| Formula | Symmetry | Method | States at the Fermi level [per eV per atom] |
|---|---|---|---|
| monoclinic Ce<sub>2</sub>AgP<sub>2</sub>N | C2/m, no. 12 | r2SCAN | 0.95 |
| orthorhombic Au<sub>4</sub>In<sub>3</sub>Ge | Pmm2, no. 25 | r2SCAN | 0.29 |
| tetragonal EuPdPtAl<sub>2</sub> | P4/nmm, no. 129 | r2SCAN | 0.71 |
| CaYMg14 | P-6m2 | r2SCAN | 0.46 |
| monoclinic Pd<sub>5</sub>B | P2<sub>1</sub>/c, no. 14 | r2SCAN | 0.31 |
| trigonal dimolybdenum carbide (Mo<sub>2</sub>C) | P-31m, no. 162 | r2SCAN | 0.64 |
| Ba3Pt2As4 | C2/m | r2SCAN+rVV10 | 0.37 |
| Ta3Rh4Pd | Pmma | r2SCAN | 0.69 |
| monoclinic Sr<sub>8</sub>Mn<sub>2</sub>PtN<sub>8</sub> | C2/m, no. 12 | r2SCAN | 0.40 |
| tetragonal MnPt<sub>12</sub>In<sub>3</sub> | P4/mmm, no. 123 | r2SCAN | 0.86 |
| trigonal La<sub>3</sub>GeS<sub>2</sub> | P-3m1, no. 164 | r2SCAN+rVV10 | 0.40 |
| rhombohedral Y<sub>3</sub>ScRh<sub>8</sub> | R3m, no. 160 | r2SCAN | 0.50 |
| rhombohedral Sn<sub>2</sub>PTe | R-3m, no. 166 | r2SCAN+rVV10 | 0.50 |
| Co5Ni5Pt2 | C2/m | r2SCAN | 0.64 |
| BaMg2Ga3 | Cmcm | r2SCAN | 0.38 |
| cubic silver monofluoride (AgF) | Pm-3m, no. 221 | r2SCAN | 0.018 |